GaP (gallium monophosphide) (F$\bar{4}$3m, cubic), fully relaxed (111)[11$\bar{2}$] shear deformation | r²SCAN | small-strain shear modulus: 48 GPa
BeTe (beryllium telluride) (F$\bar{4}$3m, cubic), fully relaxed (111)[11$\bar{2}$] shear deformation | r²SCAN | small-strain shear modulus: 36 GPa